First-principles data

formula  symmetry  system  functional  cohesion energy [eV per atom]
gamma-CuTi-type AgTi  -  -  r2SCAN meta-GGA  3.82
cementite-type Pd3Si  -  -  r2SCAN meta-GGA  4.84
galenobismutite (Bi2PbS4)  -  -  r2SCAN meta-GGA  3.24
α-lithium metaborate  -  using the r²SCAN-relaxed structure  diffusion Monte Carlo  5.91
zirconium orthogermanate  I41/a  -  r2SCAN meta-GGA  6.29
RhSb3  Im-3  -  r2SCAN+rVV10  3.99
C14 Laves phase Fe2Ta  -  -  r2SCAN meta-GGA  5.85
trirutile magnesium ditantalate  -  -  r2SCAN+rVV10  7.13
Li2Pt3B  P4332  -  r2SCAN+rVV10  5.22
K2Zn(CN)4  Fd-3m  -  r2SCAN meta-GGA  5.00
monoclinic cadmium metasilicate  -  -  r2SCAN+rVV10  5.34
europium oxysulfate  C2/c  -  r2SCAN+rVV10  5.42
Sn2ZnSr2OS6  P-421m  -  r2SCAN+rVV10  4.24
α-ThSi2-type lanthanum disilicide  -  -  r2SCAN+rVV10  5.35
matlockite-type SrClF  P4/nmm  -  r2SCAN meta-GGA  4.91
hexagonal dinickel phosphide  -  using the r²SCAN-relaxed structure  RPA  4.36